Computed values

1. AlBa2Te4 in P21/m, conduction-band electrons: HSE06 + spin-orbit coupling Seebeck coefficient at 600 K (doping 1e+18 per cm³) 0 μV/K, Seebeck coefficient at 600 K (doping 1e+19 per cm³) 0 μV/K
2. Bi6GeSe10 in R-3m, holes: r2SCAN + spin-orbit coupling (remark: The undoped crystal's own electrons and holes change the coefficient by 10 μV/K or more up to 10¹⁸ per cm³ at 300 K, up to 10¹⁹ at 600 K and up to 10²⁰ at 900 K, and the second set's often at heavier doping and lower temperature too. Those values, of which some even have their sign reversed, hang on the gap, and on giving electrons and holes the same relaxation time. r2SCAN usually makes a gap too narrow. HSE06 gives these bands a gap of 0.18 eV) Seebeck coefficient at 600 K (doping 1e+18 per cm³) -44 μV/K